DFT results

Au3 Sn1 [I4/mmm], (211)-oriented surface by r²SCAN → WF 4.59 eV
Mn1 Ta8 [I4/mmm], (100)-oriented surface by r²SCAN → WF 3.83 eV
SrIn3 [P63/mmc], (20-21) surface by GGA-PBEsol → WF 3.47 eV
Ge1 O2 Y2 [I4/mmm], (101)-oriented surface by r²SCAN → WF 3.11 eV
C6 Hf5 Ta1 [C2/m], (10$\bar{1}$)-oriented surface by r²SCAN → WF 3.72 eV
Al3 Gd2 Pd1 [P6$_{3}$/mmc], (11$\bar{2}$2)-oriented surface by r²SCAN → WF 3.50 eV
Ge1 Rh1 Zr1 [Pnma], (210)-oriented surface by r²SCAN → WF 4.38 eV
Cu4 Ge4 Sr3 [Immm], (114)-oriented surface by r²SCAN → WF 3.46 eV
Pr3Si2 [P4/mbm], (110) surface by r²SCAN → WF 2.64 eV
epsilon-Ag$_{3}$Sn [Pmmn], (010)-oriented surface by r²SCAN → WF 4.26 eV
Ag1 Pd1 Y1 [Cmcm], (130)-oriented surface by r²SCAN → WF 3.53 eV
Ca2Pd2Pt2P3 [I-4m2], (112) surface by r²SCAN → WF 4.34 eV
Au3 Rh1 Zr2 [P4/mmm], (001)-oriented surface by r²SCAN → WF 4.49 eV
Al1 Au3 Pd4 [I4/mmm], (114)-oriented surface by r²SCAN → WF 5.05 eV
Ba1 Ir1 O3 [C2/c], (010)-oriented surface by r²SCAN → WF 3.55 eV
CaNi3Al2 [P6/mmm], (20-21) surface, no spin by r²SCAN → WF 3.85 eV
P2 Si1 Sr1 [C2/c], (111)-oriented surface by r²SCAN → WF 3.55 eV
Sc2Co5B4 [Pbam], (111) surface by r²SCAN → WF 3.56 eV
Fe4 Ir1 [I4/m], (312)-oriented surface by r²SCAN → WF 4.26 eV
N2 Si1 Ti4 [P6$_{3}$/mmc], (10$\bar{1}$0)-oriented surface by r²SCAN → WF 3.62 eV
C3 O2 Y8 [C2/m], (100)-oriented surface by LDA → WF 3.72 eV
Ge1 Ni1 Ti1 [Pnma], (210)-oriented surface, no spin by r²SCAN → WF 4.58 eV
Al5 Cu6 [Cmmm], (100)-oriented surface by r²SCAN → WF 4.65 eV
In1 Y4 Zn3 [R$\bar{3}$m], (01$\bar{1}$5)-oriented surface by r²SCAN → WF 3.48 eV
B3 Ir4 Zn1 [Pmmm], (001)-oriented surface by r²SCAN → WF 3.86 eV
N5 Y1 Zr4 [Immm], (103)-oriented surface by r²SCAN → WF 2.04 eV
HfRe2 [P63/mmc], (0001) surface by r²SCAN → WF 3.19 eV
Hf3 Si4 Zr2 [P4$_{1}$2$_{1}$2], (210)-oriented surface by r²SCAN → WF 3.81 eV
C1 Sc5 [C2/m], (10$\bar{1}$)-oriented surface by r²SCAN → WF 3.44 eV
C1 Co2 Ge1 La1 [Cmcm], (110)-oriented surface by r²SCAN → WF 2.59 eV
tetragonal Mo$_{2}$B, (101)-oriented surface by r²SCAN → WF 4.02 eV
N1 Ti4 [Cmmm], (201)-oriented surface by r2SCAN+rVV10 → WF 4.35 eV